gas-phase dissociation SiMe3(NHtBu) → SiMe2(NHtBu) + CH3; r2SCAN-D4//ωB97X-D3(BJ) (remark: not checked against measurements); dissociation energy at 0 K: 3.54 eV
gas-phase dissociation RhH(chd) → Rh(chd) + H, chd: 1,3-cyclohexadiene; PBE0-D3(BJ)//ωB97X-D3(BJ) (remark: not checked against measurements); dissociation energy at 0 K: 2.91 eV
dissociation of SiHClI2 into SiClI2 and H in the gas phase; PBE0-D3(BJ)//ωB97X-D3(BJ) (remark: not checked against measurements); dissociation energy at 0 K: 3.43 eV
dissociation of SnH(SiH3) into Sn(SiH3) and H in the gas phase; B2GP-PLYP-D3(BJ)//ωB97X-D3(BJ) (remark: not checked against measurements); dissociation energy at 0 K: 2.47 eV
dissociation of IrH2 into IrH and H in the gas phase; PBE0-D3(BJ)//ωB97X-D3(BJ) (remark: not checked against measurements); dissociation energy at 0 K: 2.98 eV
gas-phase diatomic ScH dissociating to Sc + H; B2GP-PLYP-D3(BJ)//ωB97X-D3(BJ) (remark: not checked against measurements; a ground state's spin is unsure); dissociation energy at 0 K: 2.12 eV
gas-phase diatomic RuF dissociating to Ru + F; B2GP-PLYP-D3(BJ)//ωB97X-D3(BJ) (remark: not checked against measurements; includes a large, rough spin-orbit shift; an atom's spin-orbit lowering may be too small); dissociation energy at 0 K: 4.26 eV
gas-phase dissociation Si(OMe)3(OPh) → Si(OMe)2(OPh) + OCH3; r2SCAN-D4//ωB97X-D3(BJ) (remark: not checked against measurements); dissociation energy at 0 K: 4.97 eV
reaction Sn(NH2)(g) → Sn(g) + NH2(g); B2GP-PLYP-D3(BJ)//ωB97X-D3(BJ) (remark: not checked against measurements; an atom's spin-orbit lowering may be too small); dissociation energy at 0 K: 3.03 eV
dissociation of MoOF4 into MoF4 and O in the gas phase; r2SCAN-D4//ωB97X-D3(BJ) (remark: not checked against measurements); dissociation energy at 0 K: 6.31 eV
gas-phase dissociation SiCl2(OMe) → SiCl(OMe) + Cl; PBE0-D3(BJ)//ωB97X-D3(BJ) (remark: not checked against measurements); dissociation energy at 0 K: 2.85 eV
gas-phase dissociation Ta(NEt2) → Ta + NEt2; CCSD(T)//ωB97X-D3(BJ) (remark: not checked against measurements; an atom's spin-orbit lowering may be too small); dissociation energy at 0 K: 3.53 eV
dissociation of GeOBr into GeO and Br in the gas phase; PBE0-D3(BJ)//ωB97X-D3(BJ) (remark: not checked against measurements); dissociation energy at 0 K: 1.12 eV
dissociation of OsCl3 into OsCl2 and Cl in the gas phase; PBE0-D3(BJ)//ωB97X-D3(BJ) (remark: not checked against measurements); dissociation energy at 0 K: 3.25 eV
gas-phase dissociation GaHEt → GaH + C2H5; ωB97M-V//ωB97X-D3(BJ) (remark: not checked against measurements); dissociation energy at 0 K: 1.22 eV
gas-phase dissociation GeCl2(OtBu) → GeCl2 + OtBu; r2SCAN-D4//ωB97X-D3(BJ) (remark: not checked against measurements); dissociation energy at 0 K: 1.79 eV
dissociation of SiHFBrI into SiHFBr and I in the gas phase; ωB97M-V//ωB97X-D3(BJ) (remark: not checked against measurements); dissociation energy at 0 K: 3.19 eV
gas-phase diatomic ScBr dissociating to Sc + Br; B2GP-PLYP-D3(BJ)//ωB97X-D3(BJ) (remark: not checked against measurements; includes a large, rough spin-orbit shift; a ground state's spin is unsure); dissociation energy at 0 K: 3.82 eV
the gas-phase dissociation AsO2Br → AsOBr + O; PBE0-D3(BJ)//ωB97X-D3(BJ) (remark: not checked against measurements); dissociation energy at 0 K: 2.80 eV
dissociation of CoOCl2 into CoOCl and Cl in the gas phase; PBE0-D3(BJ)//ωB97X-D3(BJ) (remark: not checked against measurements; the double hybrid and the other functionals disagree); dissociation energy at 0 K: 1.76 eV
gas-phase diatomic GeCl dissociating to Ge + Cl; ωB97M-V//ωB97X-D3(BJ) (remark: not checked against measurements; an atom's spin-orbit lowering may be too small); dissociation energy at 0 K: 4.07 eV
gas-phase dissociation AlMe2(tBu) → AlMe(tBu) + CH3; ωB97M-V//ωB97X-D3(BJ) (remark: not checked against measurements); dissociation energy at 0 K: 3.61 eV
the gas-phase dissociation BCl2(NHtBu) → BCl2 + NHtBu; PBE0-D3(BJ)//ωB97X-D3(BJ) (remark: not checked against measurements); dissociation energy at 0 K: 5.40 eV
the gas-phase dissociation Ge(tBu)Cl3 → Ge(tBu)Cl2 + Cl; PBE0-D3(BJ)//ωB97X-D3(BJ) (remark: not checked against measurements); dissociation energy at 0 K: 3.94 eV